Simulation summary

Crystal  Case  Functional  Remark  Result
t-HfO2 (100) slab in vacuum (P42/nmc, 8 cation layers)  indexed with a = 3.6 Å, b = 3.6 Å, c = 5.2 Å, coverage of 1 HCl per 37 Å² on each surface  r²SCAN+rVV10  not checked against measurements  surface stress component parallel to the 5.16 Å lattice vector (positive = tensile) -1.23 N/m; transverse surface stress (90° to the 5.16 Å cell axis, tensile > 0) 2.25 N/m; absolute in-plane shear surface stress parallel to the 5.16 Å cell edge 0.74 N/m
underdense amorphous InGaZnO4 of density 5.24 g/cm³  O atom (bonded to 2 In and 1 Ga; 2.74 Å from the defect) at interstitial H (charge -1; as H on metal; nearest metals Zn at 1.6 Å, In at 2.0 Å, Ga at 2.9 Å, Ga at 3.1 Å and In at 3.3 Å)  HSE06 on r²SCAN geometries  such values missed their lab check; a learned potential made the glass; usually not the lowest form at this charge  ¹⁷O quadrupole coupling constant (C_Q) 5.43 MHz
(101)-oriented α-cristobalite SiO2 with a single-silanol surface concentration of 4.9 × 10¹⁴ cm⁻²  I atom (in HfI3; bonded to Hf; accepting an H bond from O; one of 3 alike) of the adsorbed product of the step O-H* + HfI4 → O-HfI3* + HI, coverage 0.61 × 10¹⁴ cm⁻²  r²SCAN+rVV10  the product may have lower forms  bonded I–Hf distance 2.77 Å; H···A distance as acceptor A in O–H···A 2.60 Å; vertical distance above the highest heavy atom of the adsorbate-free surface 1.7 Å
conversion of adsorbed C2H5 and adsorbed oxygen into adsorbed CH3CH and adsorbed OH on Mo(110)  -  harmonic transition-state theory on optB88-vdW//rev-vdW-DF2  the same calculation in rev-vdW-DF2 missed its lab check on barriers  log10 of the forward reaction rate per site in s⁻¹ at unit coverages and 200 °C -0.7; log10 of the forward reaction rate per site in s⁻¹ at unit coverages and 300 °C 1.7; log10 of the forward reaction rate per site in s⁻¹ at unit coverages and 400 °C 3.4; log10 of the reverse rate constant in s⁻¹ at 300 °C, per site at unit coverages 8.2
Si  H_i-N_Si associate, charge 0, C3v symmetry, local vibrational mode: the 3rd highest of 3, a bend or wag of H across its bond to Si, 2-fold degenerate  r²SCAN  -  harmonic wavenumber ν̃ 607 cm-1; harmonic mode frequency ω (64-site supercell, Brillouin zone sampled at one point) 621 cm-1
Ru(0001) (clean surface)  (benzene)(1,3-cyclohexadiene)ruthenium adsorbed on a full inhibitor layer of aniline (bound by aniline → C6H6N* + ½ H2; 1.9 per nm²), slab cell with a surface area of 1.57 nm²  r²SCAN+rVV10  not checked against measurements  molecular adsorption energy (negative if bound) -1.07 eV